Simulation summary

At the r²SCAN+rVV10 level, two layers of pseudomorphic Ag on W(110) (remark: the added element's arrangement is assumed) shows an ε_d (surface-layer Ag, E_F = 0) of -4.45 eV.